Calculated properties

## Ti6N5 (P63/mcm), (11-21) surface
DFT-r2SCAN results
specific surface energy: 2.22 J/m²

## Sc5Te4Se4 (R3m)
r2SCAN+rVV10 results
G-modulus: 25 GPa
E: 63 GPa

## Ni5Ge2Bi (P6_3/mmc)
r2SCAN+rVV10 results
mass density: 10.09 g/cm3
ΔE vs. competing phases: 74 meV per atom
cohesive energy per atom: 4.57 eV/atom
density of states at the Fermi level: 0.54 per eV per atom

## SrTm2O4 (Cmcm)
DFT-r2SCAN results
remark: 4f levels left out
computed energy band gap: 3.80 eV

## CaCu7O12 (Im-3), (110) surface
DFT-r2SCAN results
specific surface energy: 1.07 J/m²

## Cs2Mg2PtTiSb2O12 (P312)
DFT-r2SCAN results
compression modulus: 57 GPa

## Ta3Nb2S2 (I4/mmm)
DFT-r2SCAN results
compression modulus: 94 GPa

## Li2Ag8Pb5Mg5S20 (I-4), (130) surface
r2SCAN+rVV10 results
remark: perhaps lowered by a distortion
specific surface energy: 0.58 J/m²

## CaMnF4 (P2_1/c)
DFT-PBEsol results
net spin moment: 0.00 μ_B/atom

## PdCu5Sb3 (Pmmn)
DFT (LDA) results
compression modulus: 124 GPa

## Cd15Ga16GeO16N16 (P1)
DFT-HSE06 results
computed band gap including spin-orbit coupling: 1.21 eV
mass density: 6.50 g/cm3
ΔE vs. competing phases: 138 meV per atom

## K2Na4Sr12O15 (P-3m1)
vdW-DF-cx results
net spin moment: 0.00 μ_B/atom

## In2P3N7 (Cmc2_1)
DFT-r2SCAN results
mass density: 4.53 g/cm3
ΔE vs. competing phases: 201 meV per atom
cohesive energy per atom: 4.28 eV/atom

## ordered MgHf0.5Ti0.5N2 (C2)
an optimally tuned hybrid (PBE-based, with a spin-orbit correction) results
offset of the lowest direct gap above the band gap, calculated with the optimally tuned hybrid: 0.51 eV

## Mg3ZnO4 (Pm-3m)
r2SCAN, under hydrostatic pressure results
hydrostatic bulk modulus: 173 GPa

## Na2GaRhSe4 (P2/m), start: r²SCAN
GW (G₀W₀@r2SCAN) results
computed energy band gap: 1.65 eV